{"compound": "rhombohedral Al2CS", "space_group": "R3m", "system": "+2% uniaxial strain along [11-20]", "method": "PBE0", "calculated direct band gap [eV]": 3.314}
{"compound": "trigonal ZrSi3O8", "space_group": "P3m1", "method": "revPBE", "calculated direct band gap [eV]": 4.771}
{"compound": "orthorhombic Zr2HfSiO8", "space_group": "Pmmm", "method": "DFT-PBE", "calculated direct band gap [eV]": 1.664}
{"compound": "tetragonal ordered Hf0.5Zr0.5O2", "space_group": "P-4m2", "method": "HSE03", "calculated direct band gap [eV]": 5.705}
{"compound": "hexagonal ordered Sn1.5Ge1.5N4", "space_group": "P-6", "method": "r2SCAN+rVV10", "calculated direct band gap [eV]": 1.134}
{"compound": "tetragonal KCsHCl", "space_group": "P4mm", "system": "+1.2% uniaxial strain along [001]", "method": "GW (G0W0@PBE)", "calculated direct band gap [eV]": 5.595}
{"compound": "trigonal Sn3N4", "space_group": "P31c", "observed": "Sn3N4 (γ, spinel, Fd-3m): band gap 1.6 eV (direct, approximate)", "method": "PBE0@PBE", "calculated direct band gap [eV]": 2.300}
{"compound": "WZ AlAs", "system": "on the lattice of GaAs", "observed": "unstrained AlAs (phase not stated): smallest direct gap 3.05 eV (4 K)", "method": "DFT-HSE06", "calculated direct band gap [eV]": 2.389}
{"compound": "4H-SiC", "space_group": "P63mc", "system": "+1.5% biaxial strain in the (0001) plane", "observed": "unstrained SiC (cubic, F-43m): smallest direct gap 6.0 eV (300 K)", "method": "HSE06@PBE", "calculated direct band gap [eV]": 4.434}
{"compound": "zinc blende AlSb", "observed": "smallest direct gap 2.2 eV", "method": "PBEsol0", "calculated direct band gap [eV]": 2.629}
{"compound": "tetragonal SnZrSr2O6", "space_group": "I4/m", "method": "HSE06@PBE", "calculated direct band gap [eV]": 6.045}
{"compound": "orthorhombic InYN2", "space_group": "Cmmm", "method": "LDA (VWN)", "calculated direct band gap [eV]": 0.959}